[LDA] GaNiTa in I4mm, #107: atomic volume = 13.5 Å³/atom